Task: estimate the DFT-HSE06 result for a neutral hydrogen interstitial (H_i) in RbKI2O6 (Pm) (pure-element reservoirs, 30-atom supercell).
Answer: energy of formation 2.50 eV

Task: estimate the DFT-HSE06 result for a neutral indium-on-arsenic antisite (In_As) (next to 3 Ga and 1 In) in InGa3N2As2 (Pm) (pure-element reservoirs, 32-atom supercell) (remark: doubtful: it includes the strain energy of another functional's geometry).
Answer: energy of formation 2.61 eV